Simulation summary

[HISS + one-dimensional multiphonon theory with HSE06 coupling] low quartz (SiO2), copper substituting for silicon (Cu_{Si}), overall spin moment 3 μB when the defect charge is 0, 2 μB when it is -1 (remark: from an extrapolated curve; near or past the s-wave limit, so it only shows fast capture; depends on where the coupling is taken; such values missed their lab check badly, and real capture can be far faster): direct multiphonon hole capture cross-section at 300 K, charge state -1 = 2.2e-15 cm²
[r2SCAN + one-dimensional multiphonon theory with HSE06 coupling] zinc-blende Si0.5Ge0.5, antimony-vacancy pair (Sb_{Si}–V_{Ge}), ordered alloy, total magnetic moment 1 μB for q = 0 and 0 μB for q = -1 (remark: the same atoms are lower as another defect; may be a broken-symmetry spin state; it has rearranged away from the named sites; a lower electronic state was found; the carrier changes its orbital on the way; one vibration describes it poorly; from an extrapolated curve; other routes probably dominate; such values missed their lab check badly, and real capture can be far faster): direct multiphonon hole capture cross-section at 300 K, charge state -1 = 2.3e-22 cm²
[r2SCAN + one-dimensional multiphonon theory with HSE06 coupling] 4H-SiC, boron-vacancy pair (B_{Si}–V_{Si}), both defect sites at hexagonal (h) Si positions, net magnetization 2 μB in charge state -1 and 3 μB in charge state -2, with charge state -1 in a metastable structure (remark: may be a broken-symmetry spin state; the spin is unsure; the pair isn't bound at some charges; other routes probably dominate; such values missed their lab check badly, and real capture can be far faster): σn(T = 300 K) for direct multiphonon capture of an electron at a defect of charge -1 = 1.5e-24 cm², direct multiphonon hole capture cross-section at 300 K, charge state -2 = 1.7e-20 cm²
[HISS + one-dimensional multiphonon theory with HSE06 coupling] monoclinic HfO2 in P21/c, bismuth substituting for hafnium (Bi_{Hf}), overall spin moment 0 μB when the defect charge is +1, 1 μB when it is 0 (remark: one charge is never the lowest (negative U); other routes probably dominate; such values missed their lab check badly, and real capture can be far faster): σn(T = 300 K) for direct multiphonon capture of an electron at a defect of charge +1 = 1.2e-23 cm²
[r2SCAN + one-dimensional multiphonon theory with HSE06 coupling] bixbyite In2O3, aluminum substituting for indium (Al_{In}), In site with 6 O ligands, mean bond length 2.19 Å, net spin moment 1 μB when the charge is +1 and 0 μB when it is 0, metastable geometry at charge 0 (remark: the host also self-traps holes; from an extrapolated curve; such values missed their lab check badly, and real capture can be far faster): direct multiphonon hole capture cross-section at 300 K, charge state 0 = 9.6e-18 cm²
[r2SCAN + one-dimensional multiphonon theory with HSE06 coupling] beta-Si3N4, nitrogen interstitial (N_{i}), overall spin moment 0 μB when the defect charge is +1, 1 μB when it is 0 (remark: other routes probably dominate; such values missed their lab check badly, and real capture can be far faster): direct multiphonon hole capture cross-section at 300 K, charge state 0 = 3.8e-17 cm²
[DD-r2SCAN + one-dimensional multiphonon theory with HSE06 coupling] wurtzite GaN in P63mc, tungsten at an interstitial site (W_{i}), total magnetic moment 1 μB for q = +3 and 2 μB for q = +2, metastable configuration at q = +3 (remark: the carrier changes its orbital on the way; from an extrapolated curve; the repulsion is overstated; depends on where the coupling is taken; such values missed their lab check badly, and real capture can be far faster): direct multiphonon hole capture cross-section at 300 K, charge state +2 = 1.2e-22 cm²
[r2SCAN + one-dimensional multiphonon theory with HSE06 coupling] diamond cubic Si in Fd-3m, interstitial N, net spin 1 μB at charge 0 and 0 μB at charge -1, in a metastable form at charge 0 (remark: from an extrapolated curve; other routes probably dominate; such values missed their lab check badly, and real capture can be far faster): direct multiphonon hole capture cross-section at 300 K, charge state -1 = 4.9e-14 cm²
[DD-r2SCAN + one-dimensional multiphonon theory with HSE06 coupling] Ge-I, tin-hydrogen pair (Sn_{Ge}–H_{i}), overall spin moment 1 μB when the defect charge is 0, 0 μB when it is -1 (remark: one charge is never the lowest (negative U); from an extrapolated curve; other routes probably dominate; such values missed their lab check badly, and real capture can be far faster): σn(T = 300 K) for direct multiphonon capture of an electron at a defect of charge 0 = 4.8e-20 cm²
[HSE06 + one-dimensional multiphonon theory] wurtzite AlN in P63mc, beryllium-vacancy pair (Be_{Al}–V_{Al}), total magnetic moment 1 μB for q = +1 and 0 μB for q = 0, metastable configuration at q = 0 (remark: the same atoms are lower as another defect; depends on where the coupling is taken; such values missed their lab check badly, and real capture can be far faster): direct multiphonon hole capture cross-section at 300 K, charge state 0 = 1.7e-18 cm², direct multiphonon hole capture cross-section at 150 K, charge state 0 = 1.9e-18 cm², direct multiphonon hole capture cross-section at 450 K, charge state 0 = 2e-18 cm², Cp (300 K, direct multiphonon capture, defect charge q = 0 before capture) = 1.5e-11 cm³/s, Ea of the hole-capture cross-section σp(T) around 300 K (initial charge state q = 0) = 0.00 eV
[HISS + one-dimensional multiphonon theory with HSE06 coupling] hexagonal La2O3 in P-3m1, interstitial H, net spin 0 μB at charge +1 and 1 μB at charge 0 (remark: one charge is never the lowest (negative U); the carrier changes its orbital on the way; from an extrapolated curve; near or past the s-wave limit, so it only shows fast capture; such values missed their lab check badly, and real capture can be far faster): σn(T = 300 K) for direct multiphonon capture of an electron at a defect of charge +1 = 1.7e-14 cm²
[HISS + one-dimensional multiphonon theory with HSE06 coupling] beta-Ga2O3 in C2/m, interstitial N, net spin 2 μB at charge +1 and 1 μB at charge 0, in a metastable form at charge +1 (remark: the host also self-traps holes; such values missed their lab check badly, and real capture can be far faster): direct multiphonon hole capture cross-section at 300 K, charge state 0 = 1.7e-18 cm²